ruthenium metal (space group P6₃/mmc), random distribution of Hf on the Ru sublattice, 12.0 defects per 100 lattice sites, static lattice, directionally averaged; LDA + Kubo-Greenwood on PBEsol geometries; ρ_0 53.1 uOhm cm; residual resistivity per unit defect concentration 4.4 μΩ cm per % of sites
non-crystalline Ru₇₂W₁₈N₁₀, static configuration from a melt quench; r2SCAN + Kubo-Greenwood on PBEsol geometries (remark: this method missed its lab check on glasses; a learned potential made the glass); ρ_res 115 uOhm cm
Rh (space group Fm-3m), randomly placed Sn atoms on Rh sites, 5.8 per 100 lattice sites, atoms at rest, averaged over directions; r2SCAN + Kubo-Greenwood on PBEsol geometries; ρ_0 21.0 uOhm cm; residual resistivity per unit defect concentration 3.6 μΩ cm per % of sites
NiAl (space group Pm-3m), randomly placed Ag atoms on Al sites, 2.8 per 100 lattice sites, or 6% of the Al sites, atoms at rest, averaged over directions; r2SCAN + Kubo-Greenwood on PBEsol geometries; ρ_0 5.6 uOhm cm; residual resistivity per unit defect concentration 2.0 μΩ cm per % of sites